Task: estimate the WC result for YInO3 (R3c) (remark: doubtful: it includes the strain energy of another functional's geometry).
Answer: energy of mixing from In2O3 and Y2O3 in the R-3c structure 12.68 meV/atom